Calculated properties

With AFQMC on cohesion (against r²SCAN+rVV10), we obtain for RbSrBrCl2 [P4/mbm, tetragonal] an AFQMC correction to the cohesive energy of -0.06 eV per atom.
Calculations on PbCdF6 [R-3, rhombohedral] with AFQMC on cohesion (against r²SCAN) yield an AFQMC correction to the cohesive energy of 0.02 eV per atom.
Calculations on CsRb2As [Fm-3m, cubic] with AFQMC on cohesion (against r²SCAN) yield an AFQMC correction to the cohesive energy of 0.04 eV per atom.
Calculations on Mg3SbN [Pm-3m, cubic] with AFQMC on cohesion (against r²SCAN) yield an AFQMC correction to the cohesive energy of 0.02 eV per atom.
Calculations on Li2BeTeBr2 [R3m, rhombohedral] with AFQMC on cohesion (against r²SCAN) yield an AFQMC correction to the cohesive energy of 0.07 eV per atom.
With AFQMC on cohesion (against r²SCAN), we obtain for Na2GaAlC2 [P-4m2] an AFQMC correction to the cohesive energy of 0.00 eV per atom.
With AFQMC on cohesion (against r²SCAN), we obtain for rocksalt aluminum nitride an AFQMC correction to the cohesive energy of 0.01 eV per atom.
With AFQMC on cohesion (against r²SCAN), we obtain for CsInH4 [I-42m, tetragonal] an AFQMC correction to the cohesive energy of 0.04 eV per atom.
Calculations on chalcopyrite-type CuPN2 with AFQMC on cohesion (against r²SCAN) yield an AFQMC correction to the cohesive energy of 0.02 eV per atom.
Calculations on BaAs2O6 [P-31m] with AFQMC on cohesion (against r²SCAN) yield an AFQMC correction to the cohesive energy of 0.03 eV per atom.
With AFQMC on cohesion (against r²SCAN), we obtain for cubic antiperovskite Ca3SbN an AFQMC correction to the cohesive energy of -0.21 eV per atom.
Calculations on cristobalite-type boron phosphate with AFQMC on cohesion (against r²SCAN) yield an AFQMC correction to the cohesive energy of -0.03 eV per atom.
Calculations on NaCuF4 [C2/m, monoclinic] with AFQMC on cohesion (against r²SCAN) yield an AFQMC correction to the cohesive energy of -0.25 eV per atom.
Calculations on BaTeO3 (barium tellurite) [P2_1/m, monoclinic] with AFQMC on cohesion (against r²SCAN) yield an AFQMC correction to the cohesive energy of -0.05 eV per atom.
Calculations on rock-salt AgCl [Fm-3m] with AFQMC on cohesion (against r²SCAN) yield an AFQMC correction to the cohesive energy of 0.06 eV per atom.
Calculations on NaBeN [Pnma] with AFQMC on cohesion (against r²SCAN+rVV10) yield an AFQMC correction to the cohesive energy of -0.15 eV per atom.
Calculations on CaGaO2Cl [C2/m, monoclinic] with AFQMC on cohesion (against r²SCAN) yield an AFQMC correction to the cohesive energy of -0.05 eV per atom.
Calculations on Be11SiB2C4 [P-4m2, tetragonal] with AFQMC on cohesion (against r²SCAN+rVV10) yield an AFQMC correction to the cohesive energy of -0.37 eV per atom.
Calculations on chalcopyrite NaPN2 [I-42d] with AFQMC on cohesion (against r²SCAN) yield an AFQMC correction to the cohesive energy of 0.03 eV per atom.
Calculations on SrBe3O4 [P-62c, hexagonal] with AFQMC on cohesion (against r²SCAN) yield an AFQMC correction to the cohesive energy of -0.13 eV per atom.
With AFQMC on cohesion (against r²SCAN), we obtain for elpasolite K2NaAlH6 an AFQMC correction to the cohesive energy of 0.02 eV per atom.
Calculations on KH3F4 [R-3c] with AFQMC on cohesion (against r²SCAN) yield an AFQMC correction to the cohesive energy of 0.01 eV per atom.
Calculations on CdClF [Imma] with AFQMC on cohesion (against r²SCAN) yield an AFQMC correction to the cohesive energy of 0.00 eV per atom.
With AFQMC on cohesion (against r²SCAN+rVV10), we obtain for anti-Ruddlesden-Popper Ca4Sb2O [I4/mmm] an AFQMC correction to the cohesive energy of -0.32 eV per atom.
With AFQMC on cohesion (against r²SCAN), we obtain for cristobalite-type boron arsenate an AFQMC correction to the cohesive energy of 0.01 eV per atom.
With AFQMC on cohesion (against r²SCAN), we obtain for Rb2LiAlH6 [P-3m1, trigonal] an AFQMC correction to the cohesive energy of 0.02 eV per atom.
Calculations on γ-silicon nitride with AFQMC on cohesion (against r²SCAN) yield an AFQMC correction to the cohesive energy of 0.11 eV per atom.
With AFQMC on cohesion (against r²SCAN), we obtain for Na2Se2 (sodium diselenide) [P6_3/mmc, hexagonal] an AFQMC correction to the cohesive energy of 0.03 eV per atom.
With AFQMC on cohesion (against r²SCAN), we obtain for antifluorite dimagnesium carbide an AFQMC correction to the cohesive energy of -0.12 eV per atom.
With AFQMC on cohesion (against r²SCAN), we obtain for Li3As (lithium arsenide) [P6_3/mmc, hexagonal] an AFQMC correction to the cohesive energy of 0.07 eV per atom.
Calculations on PbMg(CO3)2 [R-3, rhombohedral] with AFQMC on cohesion (against r²SCAN) yield an AFQMC correction to the cohesive energy of -0.03 eV per atom.
With AFQMC on cohesion (against r²SCAN), we obtain for NaTlO2 [I4_1/amd, tetragonal] an AFQMC correction to the cohesive energy of 0.02 eV per atom.